crystal; space group; functional; me* [m₀]
Pb2Cd2SnSe5; R-3m, #166; mBEEF; 0.19
CdAl4As4Se; R3m, #160; N12-SX; 0.34
K2AlGaSe4; C2, #5; r²SCAN; 0.30
Sb2Si3S9; P63/m; PBEsol; 0.70